DFT results

When a vacant O site with NH introduced, near the interface of amorphous SiO2 on amorphous InGaZnO4 (3.3 Å into the amorphous InGaZnO4 from interface 1) is calculated with TASK (remark: one site in one model; shallow levels aren't counted; the passivant doesn't stay bonded at the defect; includes a wider rearrangement of the stack; a more oxidized form may be more stable; its depth differs with its charge), the stable charge with the Fermi level at the VBM of amorphous InGaZnO4 is 6 e.
We ran DFT (r2SCAN) on O_i point defect near the interface of a-HfO2 on a-InGaZnO4 (0.7 Å into the amorphous InGaZnO4 from interface 2, bonded to 1 Hf + 1 In + 1 O at charge +1, bonded to 2 Hf + 1 In at charge -2) (remark: one site in one model; shallow levels aren't counted) and found that its stable charge with the Fermi level at the VBM of amorphous InGaZnO4 is 1 e and its stable charge with the Fermi level at the CBM of amorphous InGaZnO4 is 0.00 e.